Formula & System & Theory & Remark & G$_{rel}$ of the 3rd intermediate (adduct, T = 25 °C, zero at isolated reactants) [kJ mol⁻¹] & Gibbs free energy of the fourth transition state (Si-O bond cleavage) relative to the separated reactants at 25 °C [kJ mol⁻¹] & G$_{rel}$ of the product complex (25 °C, reference: infinitely separated reactants) [kJ mol⁻¹] \\
\hline
zirconium silicate model compound SiF$_{3}$-OZr(OH)$_{3}$ undergoing Si–O cleavage by OH⁻ in aqueous medium & 3 further explicit waters, etchant at 1 mol/L, associative path & LC-ωPBE-D3(BJ)/SMD//B3LYP-D4 & this method missed its lab check; includes the metal's uptake of water; the metal may hold too few waters; forms with a further bridge, which can be much lower, were left out & -83.1 & -46.0 & -78.3 \\